Computed values

Calculations on Hg-1223 (Ba2Ca2Cu3HgO8) (T/K = 300) with r²SCAN yield an intragranular κ_lat along the a axis (grain size 100 nm) of 4.0 W m-1 K-1, a κ_L ∥ b (within one 100 nm grain) of 4.0 W m-1 K-1 and an intragranular κ_lat along the c axis (grain size 100 nm) of 1.1 W m-1 K-1.
Calculations on CrPSe4 (space group C2/m) (at 300 K) with r2SCAN+rVV10 yield an intragranular κ_lat along the a axis (grain size 100 nm) of 4.5 W m-1 K-1, a κ_L ∥ b (within one 100 nm grain) of 2.9 W m-1 K-1 and an intragranular κ_lat along the c axis (grain size 100 nm) of 0.62 W m-1 K-1.
With r2SCAN+rVV10, we obtain for Rb2SiAs2 (space group Ibam) (at 600 K) an intragranular κ_lat along the a axis (grain size 100 nm) of 0.44 W m-1 K-1, a κ_L ∥ b (within one 100 nm grain) of 0.40 W m-1 K-1 and an intragranular κ_lat along the c axis (grain size 100 nm) of 1.1 W m-1 K-1.
With r2SCAN+rVV10, we obtain for SrAl2As2 (space group R-3m) (at 300 K) an intragranular κ_lat along the a axis (grain size 100 nm) of 8.7 W m-1 K-1, a κ_L ∥ b (within one 100 nm grain) of 8.7 W m-1 K-1 and an intragranular κ_lat along the c axis (grain size 100 nm) of 6.3 W m-1 K-1.
With r2SCAN+U, we obtain for strontium manganese oxide (Sr4Mn3O10) (space group Cmce) (T/K = 300) an intragranular κ_lat along the a axis (grain size 100 nm) of 2.3 W m-1 K-1, a κ_L ∥ b (within one 100 nm grain) of 1.2 W m-1 K-1 and an intragranular κ_lat along the c axis (grain size 100 nm) of 1.8 W m-1 K-1.
Calculations on rubidium silver selenide (RbAgSe4) (space group P2_12_12_1) (T/K = 300) with r2SCAN+rVV10 yield an intragranular κ_lat along the a axis (grain size 100 nm) of 0.46 W m-1 K-1, a κ_L ∥ b (within one 100 nm grain) of 0.29 W m-1 K-1 and an intragranular κ_lat along the c axis (grain size 100 nm) of 0.30 W m-1 K-1.
With r²SCAN, we obtain for YScSi2O7 (space group C2) (T/K = 600) an intragranular κ_lat along the a axis (grain size 100 nm) of 3.6 W m-1 K-1, a κ_L ∥ b (within one 100 nm grain) of 2.6 W m-1 K-1 and an intragranular κ_lat along the c axis (grain size 100 nm) of 3.1 W m-1 K-1.
With r2SCAN+rVV10, we obtain for chalcopyrite LiInSe2 (T/K = 300) an intragranular κ_lat along the a axis (grain size 100 nm) of 3.1 W m-1 K-1, a κ_L ∥ b (within one 100 nm grain) of 3.1 W m-1 K-1 and an intragranular κ_lat along the c axis (grain size 100 nm) of 3.8 W m-1 K-1.